Q: What does TASK on r2SCAN geometries give for heavily doped AlAs (F-43m) with 3.12% substitution of As by Se ([Se] = 6.8×10²⁰ cm⁻³) (periodic array of neutral dopants, at the undoped r2SCAN lattice, no spin-orbit coupling) (remark: the same calculation in HSE06 missed its lab check)?
A: The Fermi level relative to the valence band maximum is 2.770 eV, the electron effective mass from the plasma frequency is 0.385 m₀ and the ħω_p is 1.56 eV.